* NbMo₃V₈ [P4̄m2]: r2SCAN meta-GGA theoretical density 7.582 g/cm^3, average nearest-neighbor distance 2.609 Å, length of lattice vector a 4.962 Å, cell length c 7.012 Å, mean Nb–neighbor distance (16 nearest neighbors) 2.949 Å, mean Mo–neighbor distance (16 nearest neighbors) 2.938 Å
* BaPbHfZrO6 [Cm]: DFT (PBEsol) direction-averaged optical dielectric constant 5.452, mean long-wavelength refractive index 2.335
* Sr₃ZrAl₂O₉ [P3̄m1]: MACE-MPA-0 (machine-learned potential) single-crystal elastic constant C44 73.52 GPa, ν_VRH 0.305, longitudinal acoustic velocity (polycrystalline average) 7.002 km s⁻¹, v_t (polycrystal) 3.706 km s⁻¹, Debye temperature from elastic constants 532.9 K
* CuNO3 [R-3c]: DFT (PBEsol) (remark: without LO-TO splitting) highest Γ-point phonon frequency 1242 cm⁻¹